First-principles data

## sodium hexafluoroantimonate (space group Fm-3m)
GLLB-SC results
remark: doubtful: the pseudopotential, basis or grid may have caused an error
orientationally averaged effective hole mass (harmonic average): 8.288 mₑ

## ScGa2AlO6 (space group P-6m2)
GGA-PBEsol results
orientationally averaged effective hole mass (harmonic average): 0.697 mₑ

## SrCdF4 (strontium cadmium fluoride) (space group P4/nmm)
GLLB-SC results
orientationally averaged effective hole mass (harmonic average): 2.099 mₑ

## corundum-type chromia, -0.5% isotropic strain within the (11-20) plane
GGA-PBEsol results
remark: doubtful
orientationally averaged effective hole mass (harmonic average): 2.496 mₑ

## KLiTa2O6 (potassium lithium tantalum oxide) (space group Cmmm)
GGA-PBE results
remark: doubtful
orientationally averaged effective hole mass (harmonic average): 1.604 mₑ

## BiSb3Se6, sheet
GGA-PBEsol results
remark: doubtful
orientationally averaged effective hole mass (harmonic average): 1.366 mₑ

## In6Se5S, two-dimensional (2D) nanosheet, uniaxially strained by +1% along a shortest lattice vector
r²SCAN results
remark: doubtful
orientationally averaged effective hole mass (harmonic average): 5.596 mₑ

## SrBaZr2O6 (strontium barium zirconium oxide) (space group Pmm2)
GGA-PBE results
remark: doubtful
orientationally averaged effective hole mass (harmonic average): 1.344 mₑ

## hafnium titanate (space group Pmmm), +1.5% [010] uniaxial strain
rSCAN results
orientationally averaged effective hole mass (harmonic average): 2.306 mₑ
strain energy E_s: 3.153 meV per atom
uniaxial stress (tension positive): 6.181 GPa

## NaLaZr2O6 (sodium lanthanum zirconium oxide) (space group P4/mmm), at a pressure of 4 GPa
GGA-PBE results
remark: doubtful
orientationally averaged effective hole mass (harmonic average): 1.752 mₑ

## InGa3O6 (indium gallium oxide) (space group Cm), -1% isotropic strain within the (010) plane
LDA results
remark: doubtful
orientationally averaged effective hole mass (harmonic average): 1.476 mₑ

## Ti2N2O (space group Cmc21)
PBE+U results
remark: doubtful
orientationally averaged effective hole mass (harmonic average): 2.164 mₑ

## natrite (sodium carbonate), -1.5% isotropic strain within the (001) plane
r²SCAN results
remark: doubtful
orientationally averaged effective hole mass (harmonic average): 2.801 mₑ

## NiBi2SiO6 (space group R3)
PBEsol+U results
remark: doubtful: this method may have relaxed the cell to another structure than the given one
orientationally averaged effective hole mass (harmonic average): 0.684 mₑ

## WMoS4 (tungsten molybdenum sulfide) (space group Pm), (001)-plane biaxial strain: +1%, cell clamped out of plane
GFN1-xTB (tight binding) results
orientationally averaged effective hole mass (harmonic average): 0.748 mₑ
strain energy E_s: 2.310 meV per atom
average in-plane normal stress (+ tensile, − compressive): 2.105 GPa

## Ge5Si7 (space group P3m1)
GGA-PBE results
orientationally averaged effective hole mass (harmonic average): 0.145 mₑ

## CsAuF2 (cesium gold fluoride) (space group R-3m), keeping the CsAgF2 lattice
r2SCAN+D3(BJ) results
remark: doubtful
orientationally averaged effective hole mass (harmonic average): 2.692 mₑ

## WMoSe2Te2 (space group P-6m2)
PBE+D3(BJ) results
orientationally averaged effective hole mass (harmonic average): 0.589 mₑ
modulus of rigidity (Hill average): 43.21 GPa
Hill-averaged Young's modulus: 102.2 GPa
elastic constant C11: 167.3 GPa
elastic constant C12: 31.74 GPa

## GaAl5As6 (gallium aluminum arsenide) (space group Pmm2), -1% [010] uniaxial strain
GGA-PBEsol results
orientationally averaged effective hole mass (harmonic average): 0.207 mₑ
strain energy E_s: 0.796 meV per atom
uniaxial stress (tension positive): -1.089 GPa

## Sn4S3Se (space group Imm2)
GGA-PBE results
remark: doubtful: the gap is so narrow that the bands may be inverted
orientationally averaged effective hole mass (harmonic average): 0.110 mₑ

## Ga2AlN3 (space group P3m1)
GGA-PBEsol results
orientationally averaged effective hole mass (harmonic average): 0.600 mₑ

## Ba2TiSnO6 (barium titanium tin oxide) (space group Pmm2), -0.5% isotropic strain within the (010) plane
GGA-PBE results
remark: doubtful
orientationally averaged effective hole mass (harmonic average): 1.116 mₑ

## CsCu3S2 (cesium copper sulfide) (space group P-3m1)
WC results
orientationally averaged effective hole mass (harmonic average): 0.656 mₑ

## PbAl2HfO6 (lead aluminum hafnium oxide) (space group P4/mmm), at a pressure of 4 GPa
RPBE results
remark: doubtful
orientationally averaged effective hole mass (harmonic average): 2.301 mₑ

## Sc2GaAlO6 (scandium gallium aluminum oxide) (space group R3)
RPBE results
remark: doubtful
orientationally averaged effective hole mass (harmonic average): 1.270 mₑ

## MgCd2BeS4 (magnesium cadmium beryllium sulfide) (space group P3m1)
r²SCAN results
orientationally averaged effective hole mass (harmonic average): 0.574 mₑ

## willemite-II silicon nitride
GGA-PBE results
remark: doubtful
orientationally averaged effective hole mass (harmonic average): 1.351 mₑ

## Zn3SeTe2 (space group P3m1)
rSCAN results
orientationally averaged effective hole mass (harmonic average): 0.240 mₑ

## Ge5SiN8 (space group F-43m), (111)-plane biaxial strain: +3%, cell clamped out of plane
GGA-PBE results
remark: doubtful
orientationally averaged effective hole mass (harmonic average): 0.747 mₑ

## Sc2Ga2SbN5 (space group I-4m2)
GGA-PBEsol results
remark: doubtful: the gap is so narrow that the bands may be inverted
orientationally averaged effective hole mass (harmonic average): 1.448 mₑ

## CdMgSSe (space group P3m1), +0.5% [1-100] uniaxial strain
PBE+D4 results
orientationally averaged effective hole mass (harmonic average): 0.422 mₑ

## perovskite yttrium chromite, -2% isotropic strain within the (100) plane
revTPSS results
remark: not the ground state
orientationally averaged effective hole mass (harmonic average): 2.400 mₑ
maximum spin magnetic moment on a single atom: 2.751 μB
lab value: unstrained YCrO3 (Pnma): ordered moment 2.96 μB (for Cr, 4.2 K)